Calculated properties

Q: What does r2SCAN give for KAgZrS3 [P21/m]?
A: The formation energy from the elements is -1.38 eV/atom.

Q: What does r2SCAN give for CaLa3Fe4O12 [Pm]?
A: The formation energy from the elements is -2.65 eV/atom.

Task: estimate the r2SCAN result for Ta3NbRu2 [Cmmm].
Answer: formation energy from the elements -0.36 eV/atom

Task: estimate the r2SCAN+rVV10 result for CdC2O2N2H6I2 [P-1].
Answer: formation energy from the elements -0.60 eV/atom

Task: estimate the r2SCAN+rVV10 result for potassium phosphide [P63/mmc].
Answer: formation energy from the elements -0.36 eV/atom

When HfO2 (phase not stated) is measured, the formation enthalpy is -1113 kJ/mol, or -3.845 eV/atom (298 K).
Task: estimate the r2SCAN result for cubic HfO2 [Fm-3m].
Answer: formation energy from the elements -3.72 eV/atom

Q: What does r2SCAN+U give for zircon-type yttrium chromate(V)?
A: The formation energy from the elements is -2.79 eV/atom.

Task: estimate the r2SCAN result for Cr2AlB2 MAB phase.
Answer: formation energy from the elements -0.39 eV/atom